| crystal | space group | method | remark | magnetic moment per atom [μB/atom] |
|---|---|---|---|---|
| RbC$_8$I | Imm2 | rev-vdW-DF2 | - | 0.00 |
| vacancy-ordered double perovskite Rb$_2$MoBr$_6$ | - | r2SCAN+U+rVV10 | the magnetic order is undecided | 0.22 |